Simulation summary

r2SCAN run on Zr6GaAl5 (C2/m) (remark: doubtful: it includes the strain energy of another functional's geometry) finished: formation energy = -0.50 eV per atom